1. CaZrSi6O15·2H2O (C2/m): r2SCAN meta-GGA hole effective mass at 12° from [10−1] 5.4 mₑ, hole effective mass at 21° from [101] 5.9 mₑ